DFT results

Zn4AgAuCu (#10) by PET-OMat-S (machine-learned potential) → bulk modulus 85 GPa
Cu10PtAg (#139) by r2SCAN meta-GGA → bulk modulus 163 GPa
Ba2Pd4As2BiSb (#63) by PET-OMat-S (machine-learned potential) → bulk modulus 66 GPa
HfCaSr5O8 (#71) by MACE-MPA-0 (machine-learned potential) → bulk modulus 84 GPa